Calculated properties

[r²SCAN+rVV10] orthorhombic Y₂W₃O₁₂: V/N = 20.5 Å^3/atom
[r²SCAN] Nb₁₇Mo₁₄O₁₆ (P4/mmm, #123), spin polarisation off: V/N = 13.5 Å^3/atom
[r²SCAN+U] Nd₂Cr₃O₁₂ (C2/c, #15): V/N = 13.7 Å^3/atom
[r²SCAN+U] Ba7Ni2O9 (Fm-3m): V/N = 18.9 Å^3/atom
[PBEsol] Ta2O3N (Pn-3m): V/N = 10.1 Å^3/atom
[r²SCAN] double perovskite Sr₂CdTeO₆: V/N = 13.7 Å^3/atom
[HSE06] Ag₂Ti₄O₉ (P-3c1, #165): V/N = 11.4 Å^3/atom
[r²SCAN] TmTa₅B₁₂ (Pmmm, #47): V/N = 9.4 Å^3/atom